First-principles data

According to GGA-PBEsol, Mo migration by the interstitial mechanism in Si2N2O (Cmc21) (path: the lowest for long-range travel along one line, charge +2) (remark: a rival form or path lies close; the supercell may bias an open shell's anisotropy; not checked against measurements) has a dE_m/dε for in-plane biaxial strain, (001) plane (ε > 0 in tension) of -4 meV/% and a dE_m/dε (uniaxial stress ∥ [100], tensile ε > 0) of -4 meV/%.
According to GGA-PBEsol, Co_i migration in rhombohedral LaAlO3 (path: the lowest for long-range travel, charge 0) (remark: rough, as the host's stress is far from linear; a rival form or path lies close; the supercell may bias an open shell's anisotropy; depends on the cell's size; not checked against measurements) has a dE_m/dε for in-plane biaxial strain, (001) plane (ε > 0 in tension) of -32 meV/%, a smallest signed change in migration barrier per unit tensile strain over all orientations, uniaxial stress along [100] of -52 meV/% and a (∂Em/∂ε)_max over orientations, uniaxial stress along [100], tension positive of 54 meV/%.
According to GGA-PBEsol, Pt migration by the interstitial mechanism in alpha-Al2O3 (R-3c) (path: the lowest for long-range travel, charge +2) (remark: a change of spin could lower the barrier; a rival form or path lies close; the supercell may bias an open shell's anisotropy; not checked against measurements) has a dE_m/dε for in-plane biaxial strain, (001) plane (ε > 0 in tension) of 11 meV/%, a smallest signed change in migration barrier per unit tensile strain over all orientations, uniaxial stress along [100] of -45 meV/% and a (∂Em/∂ε)_max over orientations, uniaxial stress along [100], tension positive of 56 meV/%.
At the r²SCAN level, Ta_i migration in A-La2O3 (path: the lowest for long-range travel within one plane, charge +2) (remark: a rival form or path lies close; the supercell may bias an open shell's anisotropy; not checked against measurements) shows a dE_m/dε for in-plane biaxial strain, (001) plane (ε > 0 in tension) of -72 meV/%, a smallest signed change in migration barrier per unit tensile strain over all orientations, uniaxial stress along [100] of -47 meV/% and a (∂Em/∂ε)_max over orientations, uniaxial stress along [100], tension positive of 16 meV/%.
According to GGA-PBEsol, Ru_i migration in cubic Y2O3 (Ia-3) (path: the lowest for long-range travel, charge +1) (remark: a change of spin could lower the barrier; the supercell may bias an open shell's anisotropy; not checked against measurements) has a dE_m/dε for in-plane biaxial strain, (001) plane (ε > 0 in tension, min. over orientations) of -71 meV/%, a strain derivative of the migration barrier for biaxial strain in the (001) plane (tensile positive), maximum over orientations of 18 meV/%, a smallest signed change in migration barrier per unit tensile strain over all orientations, uniaxial stress along [110] of -78 meV/% and a (∂Em/∂ε)_max over orientations, uniaxial stress along [110], tension positive of 80 meV/%.
At the r²SCAN level, Ti migration by the interstitial mechanism in cubic Sc2O3 (Ia-3) (path: the lowest for long-range travel, charge +2) (remark: the supercell may bias an open shell's anisotropy; not checked against measurements) shows a dE_m/dε for in-plane biaxial strain, (001) plane (ε > 0 in tension, min. over orientations) of -244 meV/%, a strain derivative of the migration barrier for biaxial strain in the (001) plane (tensile positive), maximum over orientations of 104 meV/%, a smallest signed change in migration barrier per unit tensile strain over all orientations, uniaxial stress along [110] of -196 meV/% and a (∂Em/∂ε)_max over orientations, uniaxial stress along [110], tension positive of 96 meV/%.
At the GGA-PBEsol level, interstitial vanadium diffusion in bixbyite In2O3 (Ia-3) (path: the lowest for long-range travel, charge +3) (remark: the supercell may bias an open shell's anisotropy; a doubtful electronic state; not checked against measurements) shows a dE_m/dε for in-plane biaxial strain, (001) plane (ε > 0 in tension, min. over orientations) of -170 meV/%, a strain derivative of the migration barrier for biaxial strain in the (001) plane (tensile positive), maximum over orientations of 77 meV/%, a smallest signed change in migration barrier per unit tensile strain over all orientations, uniaxial stress along [110] of -91 meV/% and a (∂Em/∂ε)_max over orientations, uniaxial stress along [110], tension positive of 109 meV/%.